Calculated properties

r2SCAN+rVV10 run on sulfur-vacancy–nitrogen complex near the interface of amorphous-Al2O3-capped monolayer MoS2, 1.5 Å into the monolayer MoS2 from interface 1 (remark: one site in one model; not checked against measurements) finished: energy of the passivation reaction with N2 molecules as the atom reservoir, Fermi level at the mid-gap of monolayer MoS2, exothermic < 0 = -1.34 eV, passivation reaction energy (negative if exothermic) from NH3, releasing 3/2 H2 (Fermi level at mid-gap of monolayer MoS2) = -0.34 eV
HISS run on near-interface V_O–N defect in the a-Al2O3/β-Ga2O3(-201) stack, 0.7 Å into the amorphous Al2O3 from interface 2 (remark: one site in one model; a lower structure may be missing; includes a wider rearrangement of the stack; an unsure charge correction; not checked against measurements) finished: passivation reaction energy (negative if exothermic) exchanging atoms with N2 molecules (Fermi level at mid-gap of β-Ga2O3) = 3.21 eV, passivation reaction energy (negative if exothermic) from NH3, releasing 3/2 H2 (Fermi level at mid-gap of β-Ga2O3) = 4.43 eV
HISS run on (V_O + N) near the interface of GaN(0001) with overlying HfO2, 0.8 Å into the amorphous HfO2 from interface 1, the Ga face, (0001), of GaN against HfO2 (remark: one site in one model; includes a wider rearrangement of the stack; a lower structure may be missing; not checked against measurements) finished: reaction energy ΔE of passivation by atom exchange with N2 molecules, for a Fermi level in the middle of the GaN band gap (ΔE < 0 if exothermic) = -0.10 eV, ΔE_pass for NH3 → 3/2 H2 passivation (exothermic < 0), EF at midgap of GaN = 1.13 eV
HISS run on an O vacancy with added N near the interface of amorphous HfO2 on amorphous SiO2, 1.5 Å into the amorphous SiO2 from interface 1 (remark: one site in one model; not checked against measurements) finished: passivation reaction energy referenced to N2 molecules, with the Fermi level at mid-gap of amorphous HfO2 (negative = exothermic) = 0.02 eV, passivation reaction energy at the midgap Fermi level of amorphous HfO2, NH3 consumed and 3/2 H2 formed (negative if exothermic) = 1.24 eV
HISS run on an O vacancy with added N near the interface of HfO2/SiO2 on Si0.75Ge0.25(001) strained to Si, 0.1 Å into the amorphous SiO2 from interface 1, the upper (001) face of Si0.75Ge0.25 against SiO2 (remark: one site in one model; not checked against measurements) finished: reaction energy ΔE of passivation by atom exchange with N2 molecules, for a Fermi level in the middle of the Si0.75Ge0.25 band gap (ΔE < 0 if exothermic) = -0.67 eV, ΔE_pass for NH3 → 3/2 H2 passivation (exothermic < 0), EF at midgap of Si0.75Ge0.25 = 0.55 eV